Crystal; Space group; System; Method; Result
15R-zinc(II) sulfide; -; [11-20], [1-100] shear strain component = +2.25%; Stillinger-Weber (force field); "elastic strain energy 0.703 meV atom⁻¹; shear stress component 0.533 GPa"
NbP (niobium monophosphide); I41md; uniaxially strained by -2% along [001]; DFT (LDA); "elastic strain energy 4.542 meV atom⁻¹; uniaxial stress (tension positive) -4.553 GPa"
Ti2W5; Fmmm; uniaxially strained by -1% along [100]; PET-OMAD-S (machine-learned potential); "elastic strain energy 1.035 meV atom⁻¹; uniaxial stress (tension positive) -2.126 GPa"
GeSbSe; Pnna; +1.5% biaxial strain in the (001) plane, other dimensions held; PET-OMAD-S+D3(BJ) (machine-learned potential); "elastic strain energy 3.359 meV atom⁻¹; mean in-plane stress (negative in compression) 1.294 GPa"
marcasite iron ditelluride; -; uniaxially strained by -1% along [010]; DFT (PBE); "elastic strain energy 1.447 meV atom⁻¹; uniaxial stress (tension positive) -2.179 GPa"
YSc3Al2N6; C2; +2% (001) biaxial strain; MACE-MPA-0 (machine-learned potential); "elastic strain energy 12.14 meV atom⁻¹; mean in-plane stress (negative in compression) 8.404 GPa"
In6WO12; R-3; +0.5% uniaxial strain along [1-100]; DFT (PBEsol); "elastic strain energy 0.127 meV atom⁻¹; uniaxial stress (tension positive) 0.754 GPa"
Ca4Bi2O; I4/mmm; +3% uniaxial strain along [001], other dimensions held; MACE-MPA-0+D3(BJ) (machine-learned potential); "elastic strain energy 5.383 meV atom⁻¹; uniaxial stress (tension positive) 2.116 GPa"